| crystal | case | functional | remark | In 1s binding energy shift in the initial-state approximation, relative to the In mean in the pristine film [eV] | In 1s BE shift (initial state only, same atom, defective minus pristine) [eV] |
|---|---|---|---|---|---|
| amorphous InGaZnO4 of low density (5.24 g/cm³) | In atom (bonded to 6 O; 2.80 Å from the defect) at interstitial H (charge +1; as a hydroxyl; nearest metals Zn at 2.4 Å, Zn at 2.4 Å, In at 2.7 Å, In at 2.7 Å and In at 2.7 Å) | r2SCAN | not checked against measurements; a learned potential made the glass; without the cell's charged background, about 0.2 eV higher per unit of positive charge; with the core hole its sign may differ | 0.14 | 0.45 |